Simulation summary

| crystal | functional | remark | harmonic heat capacity (100 K) [J/(g K)] | harmonic heat capacity (150 K) [J/(g K)] | harmonic heat capacity (200 K) [J/(g K)] | harmonic heat capacity (250 K) [J/(g K)] | harmonic heat capacity (300 K) [J/(g K)] | harmonic heat capacity (400 K) [J/(g K)] |
|---|---|---|---|---|---|---|---|---|
| glassy Se$_{50}$Te$_{50}$ | r2SCAN+rVV10 | a learned potential made the glass | 0.195 | 0.217 | 0.227 | 0.232 | 0.235 | 0.238 |